Calculated properties

## Ni6InO8 (Fm-3m)
r²SCAN results
cell volume per atom: 11.9 Å³/atom